Computed values

CdBi2PbO6 (R3), N substituting for O (site 1 of 2), 1 in 24 by SevenNet-l3i5 (machine-learned potential) → substitutional energy 3.88 eV
Au$_2$Ti (I4/mmm, no. 139), Zr incorporated on the Au sublattice, 1 in 18 by r2SCAN+rVV10 (remark: doubtful: it includes the strain energy of another functional's geometry) → substitutional energy 1.08 eV
rhombohedral KNbO3 (R3m), Eu substituting for K, 1 in 9 by PBEsol → substitutional energy -2.56 eV
CdHgMg$_2$Te$_4$ (I$\bar{4}$, no. 82), Sb incorporated on the Te sublattice, 1 in 16 by PBEsol → substitutional energy 1.73 eV
BaPd2InAl (Cmme), La substituting for Ba, 1 in 6 by N12 (remark: doubtful: it includes the strain energy of another functional's geometry) → substitutional energy -0.93 eV
B$_4$O$_7$Sr (Pmn2$_1$, no. 31), F incorporated on the O sublattice (site 3 of 4), 1 in 28 by r²SCAN (remark: doubtful: the cell isn't fully relaxed) → substitutional energy 3.88 eV
AlBa$_2$In$_4$Mg$_3$ (P$\bar{4}$m2, no. 115), Cd incorporated on the In sublattice (site 3 of 3), 1 in 16 by LDA (remark: doubtful: it includes the strain energy of another functional's geometry) → substitutional energy 0.35 eV
AgAu$_7$In$_6$Sn$_2$ (Pmm2, no. 25), Zn incorporated on the Sn sublattice (next to 2 Ag and 5 Au), 1 in 4 by PBEsol → substitutional energy 0.12 eV
HgZnTe2 (Pmn21), Bi substituting for Te (next to 3 Hg and 1 Zn), 1 in 16 by r²SCAN → substitutional energy 1.50 eV
chalcopyrite BCuSe$_2$ (I$\bar{4}$2d, no. 122), Zn incorporated on the B sublattice, 1 in 8 by PBEsol → substitutional energy -0.63 eV
pyrochlore Mn$_2$O$_7$Sc$_2$, Ti incorporated on the Sc sublattice, 1 in 8 by TM (remark: doubtful: it includes the strain energy of another functional's geometry) → substitutional energy 1.96 eV
In$_3$Mg$_{12}$Pt (P4/mmm, no. 123), Hg incorporated on the In sublattice (site 2 of 2), 1 in 6 by AM05 (remark: doubtful: it includes the strain energy of another functional's geometry) → substitutional energy -0.44 eV
HgK$_2$SiTe$_4$ (I$\bar{4}$2m, no. 121), In incorporated on the Hg sublattice, 1 in 4 by r²SCAN → substitutional energy -0.14 eV
RbHS (R3m), Ra substituting for Rb, 1 in 12 by r2SCAN+D3(BJ)+SOC (remark: doubtful: it includes the strain energy of another functional's geometry) → substitutional energy 0.52 eV
cinnabar CdTe (P3121), Ca substituting for Cd, 1 in 12 by PBEsol → substitutional energy -2.17 eV
palmierite-type O$_8$Sr$_3$V$_2$, Nb incorporated on the vanadium sublattice, 1 in 4 by r2SCAN+rVV10 → substitutional energy 0.18 eV
hexagonal CrSi$_2$, Ir incorporated on the Si sublattice, 1 in 18 by r²SCAN → substitutional energy 1.81 eV
As$_2$GaIn$_5$P$_4$ (P$\bar{4}$m2, no. 115), Mg incorporated on the In sublattice (next to 2 As and 2 P), 1 in 10 by HSE06 (remark: doubtful: it includes the strain energy of another functional's geometry) → substitutional energy 0.40 eV
BaInIrZn (R3m, no. 160), Cd incorporated on the Zn sublattice, 1 in 8 by SevenNet-0 (machine-learned potential) → substitutional energy 0.24 eV
HfSe$_6$TaZr (P3m1, no. 156), P incorporated on the Se sublattice (site 2 of 6), 1 in 24 by r2SCAN+D3(BJ) → substitutional energy 1.96 eV
BaGe$_2$Rh$_3$ (P6/mmm, no. 191), Al incorporated on the Ge sublattice, 1 in 12 by HSE06 → substitutional energy -0.04 eV
ZrSbSe (C2/m), Mo substituting for Sb, 1 in 10 by r2SCAN+SOC (remark: doubtful: it includes the strain energy of another functional's geometry) → substitutional energy 3.22 eV
Ni$_4$P$_2$Zr (P4$_2$/mnm, no. 136), Nb incorporated on the Zr sublattice, 1 in 4 by PET-MAD-S 1.6 (machine-learned potential) → substitutional energy 1.27 eV
L12 Cu$_3$Pt, Sb incorporated on the Cu sublattice, 1 in 24 by PET-OMAD-S (machine-learned potential) → substitutional energy -0.18 eV